First-principles data

According to HSE06 on r2SCAN geometries, an O atom (bonded to 2 In and 1 Zn; 2.55 Å from the defect) at an O vacancy with one H 2.4 Å away (charge -1; as H on metal; the missing O was bonded to 2 In, 1 Ga and 1 Zn; the metals nearest to the vacant site are In at 1.5 Å, In at 1.8 Å, Zn at 2.6 Å, Ga at 2.9 Å and Zn at 3.7 Å) in amorphous multicomponent oxide with In, Ga and Zn cations in a mole ratio of 5:1:3 (remark: such values missed their lab check; a learned potential made the glass; it may ionize in a larger cell; metals trap two of the electrons, and in HSE06 such forms are almost never as stable as charge +1) has a ¹⁷O quadrupolar coupling constant C_Q of 5.31 MHz.
According to RPBE on r2SCAN geometries, Ni migration by the vacancy mechanism in VN in P-6m2 (on V's site, paired with a vacancy of V) (remark: the same calculation in r2SCAN missed its lab check) has a diffusion activation energy at constant vacancy concentration of 1.76 eV.
At the HSE level, Ta on Zr's site next to Y on Zr's site in monoclinic ZrO2 in P21/c (in its lowest form at each charge) (remark: not checked against measurements) shows a P_min (q = 0), lowest principal value of the elastic dipole tensor P_ij (P > 0 for expansion) of 0.6 eV, a P_2 (q = 0), elastic dipole tensor eigenvalue with P_1 ≤ P_2 ≤ P_3 (positive for expansion) of 3.2 eV and a P_1 in the 0 charge state (elastic dipole principal values ordered P_1 ≥ P_2 ≥ P_3, positive for dilatation of the crystal) of 5.7 eV.
At the ωB97M-V//r2SCAN+rVV10 level, the reaction O-H* + RuCp2 → O-Ru(C5H5)* + CpH (first ligand exchange) on hydroxylated m-HfO2(-111) (2.3 terminal OH nm⁻², 2.3 bridging OH nm⁻²) (lateral cell area of 1.31 nm²) (remark: r2SCAN+rVV10 missed its lab check on barriers; the path ends above the lowest product, and the step's own rise may be far lower; the reference surface relaxed to a lower form) shows an overall energy barrier including desorption (largest rise from any state to a later one) of 3.10 eV.
According to harmonic transition-state theory on optB88-vdW//rev-vdW-DF2, the reaction Zr(C2H5)Br3* → ZrBr3* + C2H5* on Al-terminated D023-ZrAl3(110) (remark: the same calculation in rev-vdW-DF2 missed its lab check on barriers) has a log10 k_f(200 °C) in s⁻¹ of 8.1, a log10 k_f(300 °C) in s⁻¹ of 9.1, a log10 k_f(400 °C) in s⁻¹ of 9.8 and a base-10 logarithm of the per-site reverse rate constant in s⁻¹ at 300 °C and unit coverages of 10.7.
According to PBEsol on r2SCAN geometries, Ag migration by the vacancy mechanism in V2AlC in P63/mmc (on Al's site, paired with a vacancy of Al) (remark: the same calculation in r2SCAN missed its lab check; diffusion in real samples may be far faster) has an E_a for diffusion, equilibrium c_v, vs. bulk Al of 3.79 eV.
According to RPBE on r2SCAN geometries, vacancy-mediated sodium diffusion in Ti3SiC2 in P6_3/mmc (occupying the Si lattice site, associated with a missing Si atom) (remark: the same calculation in r2SCAN missed its lab check) has a diffusion activation energy at constant vacancy concentration of 0.87 eV.
At the transition-state theory on HSE06-D3(BJ)//r2SCAN+rVV10 level, the etch step CCl4(g) → CCl3 (near the surface, with no covalent bond to it) + Cl (on 1 Sn), where the CCl3 is held as a cation (CCl4 breaking its C-Cl bond) on bare rutile SnO2(110) slab (1.29 nm² slab model) (remark: not checked against measurements; sensitive to the slab's thickness) shows a log base 10 of the number of barrier crossings per second per open site from the gas at 250 °C and 1 Torr of 4.3, a log base 10 of the number of barrier crossings per second per open site from the gas at 600 °C and 1 Torr of 3.3, a log10 of the forward rate constant (s⁻¹) at 25 °C, starting from the adsorbed reactant of 2.9, a log10 of the forward rate constant (s⁻¹) at 250 °C, starting from the adsorbed reactant of 7.1 and a log10 of the forward rate constant (s⁻¹) at 600 °C, starting from the adsorbed reactant of 9.3.
At the HSE06 on r2SCAN geometries level, an O atom (bonded to 1 Ga and 3 Zn at 1.87 to 2.15 Å) in amorphous Ga-Zn-O with Ga:Zn = 1:5 (defect-free, melt-quenched sample 6) (remark: such values missed their lab check; a learned potential made the glass) shows a ¹⁷O quadrupolar coupling constant C_Q of 2.03 MHz.
According to optB88-vdW//rev-vdW-DF2, the reaction Si2H6* → SiH3SiH2* + H* on Mo(321) precovered with 10.8 F per nm² (1.11 nm² cell) (remark: the same calculation in rev-vdW-DF2 missed its lab check on clean surfaces' barriers; an adsorbed state may be short-lived; the saddle is mainly another motion than the bond's breaking) has a reverse reaction barrier with respect to separately adsorbed products of 0.21 eV.
According to ωB97M-V/SMD//B3LYP-D4, the fourth intermediate in the aqueous cleavage of the Si-O bond of SiF3-OSiH3 (a cluster model of SiO2) by F⁻ (4 further explicit waters, etchant at 1 mol/L, associative path; at this point: adduct) has a Wiberg bond index of the Si–O bond to the leaving group of 0.35, an IAO charge on the central Si atom of 1.97 e and an IAO charge on the leaving O of -0.84 e.
At the RPBE on r2SCAN geometries level, interstitial Si in amorphous Ni55W45 (relaxed from the largest voids, site-averaged) (remark: the same calculation in r2SCAN missed its lab check; a learned potential made the glass; single hops understate the barrier to diffusion) shows a lowest single-hop migration barrier of 1.36 eV.
At the LAK on r2SCAN geometries level, an O atom (bonded to 2 In and 1 Zn; 2.93 Å from the defect) at an O vacancy holding one H (charge -1; as H on metal; the missing O was bonded to 2 In, 1 Ga and 1 Zn; nearest metals Zn at 1.9 Å, In at 2.3 Å, In at 2.3 Å, Ga at 2.5 Å and In at 3.4 Å) in amorphous In-Ga-Zn oxide (In:Ga:Zn = 1:2:1) (remark: such values missed their lab check; a learned potential made the glass; it may ionize in a larger cell; metals trap two of the electrons, and in HSE06 such forms are almost never as stable as charge +1) shows a ¹⁷O quadrupolar coupling constant C_Q of 4.51 MHz.
At the r2SCAN ΔSCF on r2SCAN+rVV10 geometries level, a Si atom (in Cl5Si2; bonded to 3 Cl and Si) of the adsorbed product of the step O-H* + Si2Cl6 → O-Si(SiCl3)Cl2* + HCl (SiCl3 = trichlorosilyl) on Ge(100)-(2×1), with one OH and one H on each dimer, and every OH on the same side of the row (coverage 0.78 per nm²) (remark: not checked against measurements; the product may have lower forms) shows a Si 2p3/2 binding energy minus that of Si bonded to 3 Cl and Si in gaseous Si2Cl6 of -1.30 eV, a ΔBE_initial-state(Si 2p3/2) vs. Si bonded to 3 Cl and Si in Si2Cl6(g) of -0.22 eV and a Si 2p3/2 final-state shift vs. Si with 3 Cl and one Si as nearest neighbors in Si2Cl6 vapor of -1.08 eV.
According to detailed balance with unit sticking on optB88-vdW//rev-vdW-DF2, Al(N(CH3)2)2(iPr-amd) adsorbed on Al/Cu-terminated θ-CuAl2(101) (iPr-amd: N,N'-diisopropylacetamidinate) (remark: the same calculation in rev-vdW-DF2 missed its lab check on binding energies) has a log10(k_des/s⁻¹) at 200 °C of 0.8, a log10(k_des/s⁻¹) at 300 °C of 4.5 and a log10(k_des/s⁻¹) at 400 °C of 7.1.
According to HISS, an N vacancy near the interface of Si3N4 on GaN(1-100) (3.4 Å into the GaN from interface 2, at a site bonded to 4 Ga) (remark: one site in one model; the same calculation in HSE06 missed its lab check) has a +1/0 CTL relative to the GaN VBM of 3.34 eV and a 0/-1 CTL relative to the GaN VBM of 3.44 eV.
At the r2SCAN-D4/SMD//B3LYP-D4 level, Si–O bond cleavage in Si(OH)3-OSi(CH3)3 (silylated oxide or low-k film cluster model) by HF2⁻ in aqueous solution (3 extra explicit H2O, [etchant] = 1 M, associative pathway) (remark: this method missed its lab check; the change with temperature is unreliable) shows a log10 of the Eyring rate constant per bond (s⁻¹) at 80 °C and 1 M etchant of -1.4.
At the r²SCAN level, a Ga atom (bonded to 4 O; to 5 O without the defect; 2.26 Å from the defect) at interstitial H (charge -1; as a hydroxyl; nearest metals Ga at 2.3 Å, In at 2.4 Å, In at 2.5 Å, In at 2.7 Å and In at 2.8 Å) in amorphous In-Ga-O with In:Ga = 2:1 (remark: not checked against measurements; a learned potential made the glass; it may ionize in a larger cell; metals trap two of the electrons, and in HSE06 such forms are almost never as stable as charge +1; without the cell's charged background, about 0.2 eV higher per unit of positive charge; with the core hole its sign may differ) shows an initial-state contribution to the Ga 1s binding energy shift from the average over Ga atoms in the defect-free film of 0.20 eV and an initial-state Ga 1s core-level binding energy shift relative to the same atom in the defect-free structure of -0.05 eV.
At the r2SCAN+rVV10 level, an m-Hf0.5Zr0.5O2 (-111) slab in vacuum (P21/c, 6 cation layers) (Hf/Zr alternate-plane ordering, clean, 2 Dy-for-Hf substitution and 1 V_O per 44 Å² surface unit cell, dopants in the surface cation plane) (remark: not checked against measurements) shows a solution energy per dysprosium atom from bixbyite Dy2O3, releasing monoclinic HfO2 of -0.363 eV per Dy and a dopant-induced shift in the vacuum-level step ΔE_vac (dopant side minus far side) of -1.08 eV.
According to r²SCAN, N bound to the Ta vacancy in TaSi2 in P6_222 (relative to the defect-free crystal, N adjacent to 4 Si, NH3 as N source and H2 as by-product, pure Ta as reservoir for the removed Ta) (remark: not checked against measurements) has a heat of solution without zero-point correction of 5.15 eV and an E_sol (with ZPE) of 4.73 eV.
According to r²SCAN, Al on Si's site next to a vacancy of O in HfSiO4 in I41/amd (in its lowest form at each charge) (remark: the pair may not be bound; not checked against measurements) has a minimum principal component of the elastic dipole tensor, charge state -1, Fermi level at the valence band maximum (positive for expansion) of -2.3 eV, a middle eigenvalue of the elastic dipole tensor, charge state -1, E_F at the valence band maximum (positive for lattice expansion) of 1.6 eV and a maximum principal elastic dipole, charge -1, E_F − E_VBM = 0 (positive for expansion) of 5.7 eV.
At the harmonic transition-state theory on r2SCAN+rVV10//rev-vdW-DF2 level, the reaction AlH(N(CH3)2)2* → Al(N(CH3)2)2* + H* on Al-terminated NiAl(100) (remark: the same calculation in rev-vdW-DF2 missed its lab check on barriers) shows a log10 k_f(200 °C) in s⁻¹ of 7.8, a log10 k_f(300 °C) in s⁻¹ of 8.7, a log10 k_f(400 °C) in s⁻¹ of 9.4, a base-10 logarithm of the per-site reverse rate constant in s⁻¹ at 300 °C and unit coverages of 8.7 and a log10 of the fraction of gas-phase collisions with the surface that lead to reaction at 300 °C of 0.0.
According to r2SCAN+rVV10, the band of the antisymmetric N-H stretch of NH2 bonded to Si (one mode per cell) at the reacting site after the step N-HfCl(NH2)2* + NH3 → N-Hf(NH2)3* + HCl (earlier: HfCl4 binds at N-H and loses Cl as HCl, then NH3 replaces the grafted group's Cl with NH2, releasing HCl (twice)) on β-Si3N4(0001) with 6.0 NH2/nm² and 6.0 NH/nm² (A_cell = 1.5 nm²) (remark: the product may have lower forms) has a ⟨d⟩ of the stretching bonds of 1.013 Å and a Cartesian spring constant between the bonded atoms along the internuclear axis of 41.4 eV/Å².
According to r2SCAN with half a core hole, an O atom (neighbours Ga at 1.87 Å (which has 4 O), In at 2.22 Å (6 O), In at 2.23 Å (5 O), In at 2.45 Å (6 O)) in amorphous In-Ga-O with In:Ga = 1:1 (undefected host, quenched structure no. 5, broadening width 1 eV, energies corrected to reproduce the experimental peak in ZnO) (remark: such values missed their lab check; a learned potential made the glass) has an O K-edge absorption threshold (taken at a cross-section of 0.25 Mb) of 531.77 eV, an O K-edge XAS centroid (528–548 eV) of 538.71 eV, a 1st peak energy in O K-XANES (of 4 peaks) of 533.7 eV, an O K-edge XAS peak position (peak 2 of 4) of 535.6 eV, a photon energy at the 3rd of 4 O K-edge absorption maxima of 538.3 eV and an energy of the 4th of 4 peaks in the oxygen K-edge X-ray absorption spectrum of 547.1 eV.